Calculated properties

IGZO (space group P2/m), substitutional Li on the Zn site complexed with substitutional Al on the Ga site, with its cations ordered, net spin 2 μB at charge +1 and 1 μB at charge 0 by HSE (remark: the pair isn't bound at some charges; the carrier changes its orbital on the way; from an extrapolated curve; such barriers missed their lab check, and real ones can be far lower) => height of the crossing point above the initial-state minimum in the configuration coordinate diagram, electron capture at q = +1 0.55 eV, Marcus barrier height for electron trapping at the defect with charge +1 0.92 eV, hole capture barrier from Marcus theory (initial charge state 0) 0.13 eV
zinc-blende gallium(III) arsenide, As-site vacancy complexed with antisite Ga on the As sublattice, net spin 0 μB at charge +1 and 1 μB at charge 0, in a metastable form at charge 0 by HISS (remark: from an extrapolated curve; such barriers missed their lab check, and real ones can be far lower) => height of the crossing point above the initial-state minimum in the configuration coordinate diagram, electron capture at q = +1 0.03 eV
zinc-blende cadmium telluride (space group F-43m), substitutional Ru on the Cd site, net spin 1 μB at charge +1 and 2 μB at charge 0, in a metastable form at charge 0 by HSE (remark: from an extrapolated curve; such barriers missed their lab check, and real ones can be far lower) => height of the crossing point above the initial-state minimum in the configuration coordinate diagram, electron capture at q = +1 0.44 eV, hole capture barrier Eb (classical, CCD, initial charge state q = 0) 0.10 eV
monoclinic hafnia, H interstitial complexed with substitutional Ti on the Hf site, net spin 1 μB at charge 0 and 0 μB at charge -1, in a metastable form at charge 0 by HSE (remark: one charge is never the lowest (negative U); a lower electronic state was found; one vibration describes it poorly; such barriers missed their lab check, and real ones can be far lower) => height of the crossing point above the initial-state minimum in the configuration coordinate diagram, electron capture at q = 0 0.86 eV, Marcus barrier height for electron trapping at the defect with charge 0 0.18 eV
wurtzite AlN (space group P63mc), P on Al's site, net spin 1 μB at charge -1 and 0 μB at charge -2 by DD-r2SCAN (remark: one charge is never the lowest (negative U); such barriers missed their lab check, and real ones can be far lower) => height of the crossing point above the initial-state minimum in the configuration coordinate diagram, electron capture at q = -1 0.08 eV, Marcus barrier height for electron trapping at the defect with charge -1 0.09 eV
bixbyite In2O3 (space group Ia-3), Tc on In's site, on the In site with 6 O neighbours at a mean 2.19 Å, net spin 2 μB at charge +2 and 3 μB at charge +1, in a metastable form at charge +1 by DD-r2SCAN (remark: the host also self-traps holes; such barriers missed their lab check, and real ones can be far lower) => hole capture barrier Eb (classical, CCD, initial charge state q = +1) 0.17 eV, hole capture barrier from Marcus theory (initial charge state +1) 0.10 eV
rhombohedral LAO, substitutional Co on the Al site, net spin 3 μB at charge -1 and 2 μB at charge -2 by HSE (remark: such barriers missed their lab check, and real ones can be far lower) => height of the crossing point above the initial-state minimum in the configuration coordinate diagram, electron capture at q = -1 0.11 eV, Marcus barrier height for electron trapping at the defect with charge -1 0.11 eV
monoclinic zirconium dioxide (space group P21/c), N interstitial, net spin 0 μB at charge +1 and 1 μB at charge 0, in a metastable form at charge +1 by HISS (remark: a lower electronic state was found; one charge is never the lowest (negative U); the carrier changes its orbital on the way; one vibration describes it poorly; the host also self-traps holes; such barriers missed their lab check, and real ones can be far lower) => hole capture barrier Eb (classical, CCD, initial charge state q = 0) 0.19 eV
α-aluminum oxide, substitutional Cu on the Al site, net spin 1 μB at charge -1 and 0 μB at charge -2 by r²SCAN (remark: such barriers missed their lab check, and real ones can be far lower) => height of the crossing point above the initial-state minimum in the configuration coordinate diagram, electron capture at q = -1 0.48 eV, Marcus barrier height for electron trapping at the defect with charge -1 0.28 eV, hole capture barrier from Marcus theory (initial charge state -2) 1.25 eV
diamond cubic silicon, O interstitial complexed with a substitutional S impurity, net spin 1 μB at charge +1 and 0 μB at charge 0, in a metastable form at charge 0 by HSE (remark: such barriers missed their lab check, and real ones can be far lower) => height of the crossing point above the initial-state minimum in the configuration coordinate diagram, electron capture at q = +1 0.18 eV, Marcus barrier height for electron trapping at the defect with charge +1 0.06 eV
β-gallium(III) oxide, Ga-site vacancy complexed with substitutional Mg on the Ga site, on the Ga site with 4 O neighbours at a mean 1.84 Å and the Ga site with 6 O neighbours at a mean 2.00 Å, net spin 1 μB at charge +1 and 2 μB at charge 0, in a metastable form at charge +1 and 0 by HISS (remark: the same atoms are lower as another defect; may be a broken-symmetry spin state; one charge is never the lowest (negative U); the pair isn't bound at some charges; the host also self-traps holes; from an extrapolated curve; such barriers missed their lab check, and real ones can be far lower) => hole capture barrier Eb (classical, CCD, initial charge state q = 0) 0.03 eV
rutile stannic oxide, substitutional Re on the Sn site, net spin 2 μB at charge +1 and 3 μB at charge 0 by r²SCAN (remark: one charge would lose its carrier to a band; such barriers missed their lab check, and real ones can be far lower) => height of the crossing point above the initial-state minimum in the configuration coordinate diagram, electron capture at q = +1 0.24 eV, Marcus barrier height for electron trapping at the defect with charge +1 0.23 eV, hole capture barrier from Marcus theory (initial charge state 0) 0.40 eV
HZO (space group Pc), substitutional Cr on the Hf site, net spin 3 μB at charge -1 and 4 μB at charge -2 by HISS (remark: from an extrapolated curve; such barriers missed their lab check, and real ones can be far lower) => height of the crossing point above the initial-state minimum in the configuration coordinate diagram, electron capture at q = -1 0.01 eV
C-type yttria, substitutional vanadium on the Y site, on the Y site with 6 O neighbours at a mean 2.28 Å, net spin 2 μB at charge 0 and 3 μB at charge -1 by DD-r2SCAN (remark: such barriers missed their lab check, and real ones can be far lower) => height of the crossing point above the initial-state minimum in the configuration coordinate diagram, electron capture at q = 0 0.14 eV, Marcus barrier height for electron trapping at the defect with charge 0 0.12 eV
4H-silicon carbide (space group P63mc), F interstitial complexed with antisite Si on the C sublattice, on the hexagonal site of C, net spin 0 μB at charge +1 and 1 μB at charge 0, in a metastable form at charge +1 by HISS (remark: one charge is never the lowest (negative U); one vibration describes it poorly; from an extrapolated curve; such barriers missed their lab check, and real ones can be far lower) => height of the crossing point above the initial-state minimum in the configuration coordinate diagram, electron capture at q = +1 0.00 eV, Marcus barrier height for electron trapping at the defect with charge +1 0.01 eV, hole capture barrier from Marcus theory (initial charge state 0) 0.07 eV
ZrSiO4 (space group I41/amd), vacancy of Si, net spin 1 μB at charge -1 and 0 μB at charge -2, in a metastable form at charge -2 by r²SCAN (remark: one charge is never the lowest (negative U); one vibration describes it poorly; such barriers missed their lab check, and real ones can be far lower) => height of the crossing point above the initial-state minimum in the configuration coordinate diagram, electron capture at q = -1 0.26 eV, Marcus barrier height for electron trapping at the defect with charge -1 0.09 eV, hole capture barrier Eb (classical, CCD, initial charge state q = -2) 0.35 eV, hole capture barrier from Marcus theory (initial charge state -2) 0.12 eV
diamond-cubic germanium, substitutional P impurity complexed with a substitutional P impurity, net spin 0 μB at charge +2 and 1 μB at charge +1 by HISS (remark: the pair isn't bound at some charges; such barriers missed their lab check, and real ones can be far lower) => hole capture barrier Eb (classical, CCD, initial charge state q = +1) 0.03 eV
alpha-gallium(III) nitride, F interstitial complexed with substitutional Fe on the Ga site, net spin 3 μB at charge +1 and 4 μB at charge 0, in a metastable form at charge 0 by HISS (remark: the same atoms are lower as another defect; may be a broken-symmetry spin state; the pair isn't bound at some charges; such barriers missed their lab check, and real ones can be far lower) => hole capture barrier Eb (classical, CCD, initial charge state q = 0) 0.05 eV, hole capture barrier from Marcus theory (initial charge state 0) 0.06 eV
beta-silicon nitride, substitutional Ti on the Si site complexed with substitutional C on the Si site, net spin 0 μB at charge 0 and 1 μB at charge -1, in a metastable form at charge -1 by DD-r2SCAN (remark: such barriers missed their lab check, and real ones can be far lower) => height of the crossing point above the initial-state minimum in the configuration coordinate diagram, electron capture at q = 0 1.80 eV, Marcus barrier height for electron trapping at the defect with charge 0 1.51 eV
cubic boron arsenide (space group F-43m), substitutional Cr on the B site, net spin 2 μB at charge +1 and 3 μB at charge 0 by HSE (remark: may be a broken-symmetry spin state; from an extrapolated curve; such barriers missed their lab check, and real ones can be far lower) => hole capture barrier Eb (classical, CCD, initial charge state q = 0) 0.02 eV
zincite (zinc(II) oxide), substitutional Pt on the Zn site, net spin 0 μB at charge 0 and 1 μB at charge -1, in a metastable form at charge 0 by HISS (remark: such barriers missed their lab check, and real ones can be far lower) => height of the crossing point above the initial-state minimum in the configuration coordinate diagram, electron capture at q = 0 0.04 eV, Marcus barrier height for electron trapping at the defect with charge 0 0.03 eV, hole capture barrier Eb (classical, CCD, initial charge state q = -1) 1.29 eV, hole capture barrier from Marcus theory (initial charge state -1) 0.75 eV
rutile titania, substitutional Ir on the Ti site, net spin 1 μB at charge 0 and 0 μB at charge -1 by HSE (remark: depends on the cell's size; the host also self-traps holes; such barriers missed their lab check, and real ones can be far lower) => hole capture barrier Eb (classical, CCD, initial charge state q = -1) 0.63 eV, hole capture barrier from Marcus theory (initial charge state -1) 0.55 eV
rutile germania (space group P42/mnm), Ge-site vacancy, net spin 1 μB at charge -3 and 0 μB at charge -4 by HSE (remark: the carrier changes its orbital on the way; such barriers missed their lab check, and real ones can be far lower) => height of the crossing point above the initial-state minimum in the configuration coordinate diagram, electron capture at q = -3 0.01 eV, Marcus barrier height for electron trapping at the defect with charge -3 0.05 eV, hole capture barrier from Marcus theory (initial charge state -4) 0.12 eV
α-quartz SiO2 (space group P3221), Al on Si's site next to As on Si's site, net spin 1 μB at charge +1 and 0 μB at charge 0 by HISS (remark: the carrier changes its orbital on the way; from an extrapolated curve; such barriers missed their lab check, and real ones can be far lower) => hole capture barrier Eb (classical, CCD, initial charge state q = 0) 0.03 eV